{"compound": "CuGeSbTe", "space_group": "R3m, no. 160", "system": "+2.4% [0001]/[112̄0] shear strain", "method": "r2SCAN meta-GGA", "mean distance to the nearest neighbour [Å]": 2.559, "shortest distance from Cu to its first shell of neighbours [Å]": 2.533, "longest distance from Cu to its first shell of neighbours [Å]": 2.554}
{"compound": "Ca₂PtAu₃", "space_group": "R3̄m, no. 166", "system": "constrained to the Ca₂PtNi₃ lattice", "method": "r2SCAN meta-GGA", "mean distance to the nearest neighbour [Å]": 2.692, "mean distance from the Au site to its 6 nearest neighbours [Å]": 2.556}
{"compound": "Cd₄Al", "space_group": "Immm, no. 71", "method": "r2SCAN meta-GGA", "remark": "doubtful: two programs disagree under PBEsol", "mean distance to the nearest neighbour [Å]": 2.972}
{"compound": "Li2O", "space_group": "Fm-3m", "system": "+4.5% uniaxial strain along [111], other dimensions held", "method": "DFT (PBEsol)", "mean distance to the nearest neighbour [Å]": 1.995, "shortest distance from O to its first shell of neighbours [Å]": 1.995, "longest distance from O to its first shell of neighbours [Å]": 2.078}
{"compound": "ScNb₂Si", "space_group": "P4/mmm, no. 123", "system": "constrained to the ScNb₂Al lattice", "method": "r2SCAN meta-GGA", "mean distance to the nearest neighbour [Å]": 2.836, "mean distance from the Si site to its 12 nearest neighbours [Å]": 2.974}
{"compound": "CoSbS4", "space_group": "C2/m", "system": "on the lattice of CoAsS4", "method": "r²SCAN+rVV10", "mean distance to the nearest neighbour [Å]": 2.290, "mean distance from the Sb site to its 6 nearest neighbours [Å]": 2.463}
{"compound": "K₂H₆GeO₆", "space_group": "R3̄, no. 148", "system": "constrained to the K₂H₆PbO₆ lattice", "method": "r2SCAN meta-GGA", "mean distance to the nearest neighbour [Å]": 1.269, "mean distance from the Ge site to its 6 nearest neighbours [Å]": 1.917}
{"compound": "In3AlS6", "space_group": "Cm", "system": "on the lattice of In3AlSe6", "method": "r²SCAN+D3(BJ)", "mean distance to the nearest neighbour [Å]": 2.426, "mean distance from the S site to its first shell of neighbours [Å]": 2.518}
{"compound": "KSrAs", "space_group": "F4̄3m, no. 216", "system": "constrained to the KSrP lattice", "method": "r2SCAN meta-GGA", "mean distance to the nearest neighbour [Å]": 3.209, "mean distance from the As site to its 8 nearest neighbours [Å]": 3.209}
{"compound": "PbCd4Se5", "space_group": "Imm2", "system": "+3.6% shear strain between [100] and [010]", "method": "HSE06 hybrid DFT", "mean distance to the nearest neighbour [Å]": 2.686, "shortest distance from Cd to its first shell of neighbours [Å]": 2.652, "longest distance from Cd to its first shell of neighbours [Å]": 2.714}
{"compound": "Ti₄Mn", "space_group": "I4/m, no. 87", "system": "constrained to the Ti₄Mo lattice", "method": "r2SCAN meta-GGA", "mean distance to the nearest neighbour [Å]": 2.605, "mean distance from the Mn site to its 8 nearest neighbours [Å]": 2.605}
{"compound": "Cs₂Au₆Se₃S", "space_group": "Cm, no. 8", "system": "constrained to the Fr₂Au₆Se₃S lattice", "method": "DFT (PBEsol)", "mean distance to the nearest neighbour [Å]": 2.609, "mean distance from the Cs site to its 18 nearest neighbours [Å]": 3.995}